Calculated properties

Calculations on the (001) surface of CoPd2 [Immm] (4.0 Å film) with PBEsol+SOC yield a vacuum work function of 4.7 eV. With PBEsol, we obtain for the (11-20) ZrNiSi surface [P63mc] (d_slab = 8.0 Å) a surface formation energy of 2.5 J/m^2. Calculations on the (110) In2AlP3 surface [Cmc21] (d_slab = 11.9 Å) with vdW-DF3-opt1 (remark: doubtful: it includes the strain energy of another functional's geometry) yield a surface formation energy of 0.8 J/m^2. Calculations on iron(II) fluoride [Pa-3] with LDA yield a largest local spin magnetic moment μ_spin of 3.815 μB. In the lab, FeF2 (P42/mnm) shows an ordered moment of 4 μB (for Fe, 23 K). Calculations on V_{Se}^0 (next to 2 Cd and 2 Zn) in Mg2CdZn2Se5 [I-4m2] (30 atoms/cell) with OFR2 yield a computed widest DOS gap near the Fermi level EF of 1.743 eV and a computed highest occupied to lowest unoccupied eigenvalue gap of 1.743 eV. Calculations on V_{Cu}^0 in Y3CuO [Cmcm] (30 atoms/cell) with LDA yield a density of states within about 0.4 eV of the Fermi energy of 0.825 states/eV per atom. With HISS, we obtain for Hf5NbB4 [P4/m] a density of states within about 0.4 eV of the Fermi energy of 0.568 states/eV per atom and a formation energy referenced to the P4/mbm phases of Nb3B2 and Hf3B2 of -2.572 meV/atom. Calculations on ZrTi3Mo4Ge4 [Pm] with LDA (remark: doubtful: it includes the strain energy of another functional's geometry) yield a formation energy referenced to the Pnma phases of ZrMoGe and TiMoGe of 10.43 meV/atom. With r2SCAN+rVV10, we obtain for a sheet of Li2HfBr6 [P-31m] (1 layer) an EA of 3.8 eV. Calculations on the (010) MgHgSe2 surface [Cm] (d_slab = 8.6 Å) with HSE06 yield a computed minimum direct energy gap of 2.311 eV. With HSE06, we obtain for Al_{Si} in Mo6GaSi [Pm-3] (site fraction 1/4) a ΔE_sub of 0.4 eV. With rVV10, we obtain for MgCd7S4Se4 [P1] a computed widest DOS gap near the Fermi level EF of 0.774 eV and a computed highest occupied to lowest unoccupied eigenvalue gap of 0.774 eV.